First-principles data

CH$_{2}$CHC adsorbed on the Ru(10-11) surface by rev-vdW-DF2 -> nearest-neighbour C_ads–Ru_surf distance 2.07 angstrom, largest C-C bond length inside the adsorbate 1.46 angstrom, longest C–H bond in the adsorbed species 1.13 angstrom